Simulation summary

Calculations on triclinic Co$_{3}$O$_{2}$(TeO$_{3}$) in No. 2 with r²SCAN+U+rVV10 yield a net magnetic moment of 0.1 μB/atom. With r²SCAN+rVV10, we obtain for monoclinic WSb$_{2}$F in No. 12 a net magnetic moment of 0.0 μB/atom. Calculations on trigonal NiC in No. 164 with r²SCAN+rVV10 (remark: the magnetic order is undecided) yield a net magnetic moment of 0.4 μB/atom. With r²SCAN+U+rVV10, we obtain for Sn3O4 in P21/c a net magnetic moment of 0.0 μB/atom. With r²SCAN, we obtain for hexagonal AgInS$_{2}$ in No. 186 a net magnetic moment of 0.0 μB/atom. With r²SCAN+rVV10, we obtain for triclinic FeScGeSe$_{5}$ in No. 2 a net magnetic moment of 0.0 μB/atom. Calculations on orthorhombic NaCaSb in No. 62 with r²SCAN yield a net magnetic moment of 0.0 μB/atom. With r²SCAN, we obtain for Y6Fe3Ni in R-3m a net magnetic moment of 0.0 μB/atom.